Calculations on YFe6Si6 (yttrium iron silicide) (space group P6/mmm) with r2SCAN with spin–orbit coupling yield a magnetic anisotropy constant of 0.10 MJ/m³ and a magnetic anisotropy energy of 0.017 meV per magnetic atom.
Calculations on EuIrIn4 (space group Cmcm) with r2SCAN yield a field gradient Vzz (Ir) of -7.33 ×10²¹ V/m² and a field gradient's asymmetry (Ir) of 0.94.
With r2SCAN+rVV10, we obtain for BaPdAuSb2 (barium palladium gold antimonide) (space group P2_1/m) a field gradient Vzz (Au) of -4.28 ×10²¹ V/m², a field gradient's asymmetry (Au) of 0.06, a quadrupole coupling size (Au) of 56.6 MHz and a highest NQR line (Au) of 28.3 MHz.
Calculations on PdSe2 (001) on top of SiGe (110) with r2SCAN+rVV10 with HSE06 band edges yield a conduction offset (film less substrate) of -0.05 eV.
With r2SCAN, we obtain for Ca5Ge2Sb (space group I4/mcm) an electrons per atom (filled shells, Sb 5p) of 4.9 and a band centre from the valence band top (filled shells, Sb 5p) of -2.54 eV.
With r2SCAN, we obtain for CuMnIrS4 (copper manganese iridium sulfide) (space group Imma) a field gradient Vzz (Ir) of -8.07 ×10²¹ V/m², a field gradient's asymmetry (Ir) of 0.10, a quadrupole coupling size (Ir) of 159 MHz and a highest NQR line (Ir) of 79.8 MHz.
Calculations on the Ti-Pt-Ag-Al compound Ti2PtAgAl2 (space group P-6m2) with r2SCAN yield a field gradient Vzz (Pt) of 16.2 ×10²¹ V/m² and a field gradient's asymmetry (Pt) of 0.00.
Calculations on Hf2RuIr (space group P4/mmm) with r2SCAN yield a field gradient Vzz (Hf) of 1.83 ×10²¹ V/m², a quadrupole coupling size (Hf) of 149 MHz, a highest NQR line (Hf) of 31.9 MHz and a field gradient Vzz (Ru) of -0.24 ×10²¹ V/m².
Calculations on LaIrF7 (space group P21/c) with r2SCAN yield a field gradient Vzz (Ir) of -43.6 ×10²¹ V/m² and a field gradient's asymmetry (Ir) of 0.04.
Calculations on the 189Os Mössbauer spectrum of Gd3OsAl3Ge2 (space group P-62m) with r2SCAN yield a quadrupole coupling (Os) of -5.99 mm/s, a field gradient Vzz (Os) of -8.41 ×10²¹ V/m² and a field gradient's asymmetry (Os) of 0.00.
Calculations on Ga2AlSb3 (gallium aluminum antimonide) (space group I-4m2) with r2SCAN+rVV10 yield a vibrational free energy (200 K) of 3 meV/atom.
Calculations on holes in CsHoS2 (cesium holmium sulfide) (space group R-3m) with r2SCAN with spin–orbit coupling yield a Seebeck coefficient at 300 K (doping 1e+21 per cm³) of 73 μV/K.
Calculations on IrS2 (iridium disulfide) (space group P-1) with r2SCAN+rVV10 yield a field gradient Vzz (Ir) of -23.3 ×10²¹ V/m², a field gradient's asymmetry (Ir) of 0.29, a quadrupole coupling size (Ir) of 460 MHz and a highest NQR line (Ir) of 233 MHz.
With HSE06, we obtain for Si on Cu's site in stannite Cu2HgSiTe4 (space group I-42m) a transition level above valence band (+3/+1) of 0.15 eV, a transition level below conduction band (+3/+1) of 0.75 eV and a transition level below conduction band (+1/-1) of 0.22 eV.
Calculations on a complex of a substitutional hafnium impurity at the aluminum site and a substitutional hafnium impurity at the aluminum site (HfAl–HfAl) in rhombohedral lanthanum aluminate with r2SCAN yield a lowest energy found relative to the nearest pair (charge +2, 5.36 Å apart) of -0.12 eV and a lowest energy found relative to the nearest pair (charge +2, 5.37 Å apart) of -0.11 eV.
Calculations on the Ba-Ca-Al compound BaCaAl2 (space group C2/m) with r2SCAN yield a magnetic moment of 0.0 μB per atom.